Calculated properties

crystal; space group; system; functional; remark; result
ScInN2; P-3m1; -; DFT-PBEsol; -; formation energy -0.96 eV per atom
triclinic Sr₄AsP₁₁; P1; -; DFT-PBEsol; doubtful; static dielectric constant 20.5
cubic LaYInAl; F4̄3m; on the lattice of LaYInZn; rev-vdW-DF2; -; lowest optical phonon at the zone centre (negative if imaginary) 123.3 cm⁻¹
rhombohedral La₄Mg₃Ga; R3̄m; -; DFT-r2SCAN; -; volume 30.1 Å³ per atom
orthorhombic BaCd₂CuO₄; Amm2; -; PBEsol+SOC; -; density of states within about 0.4 eV of the Fermi level 0.267 states/eV per atom
tetragonal XeF₂; I4/mmm; -; DFT (LDA); without LO-TO splitting; highest zone-center phonon frequency 495 cm⁻¹
monoclinic Pb₂Si₃Ge₃; Cm; -; PET-OMAD-S (machine-learned potential); -; volume 25.5 Å³ per atom
tetragonal RbNaLi₂Se₂; P4mm; -; TASK; -; mean electron effective mass 0.37 electron masses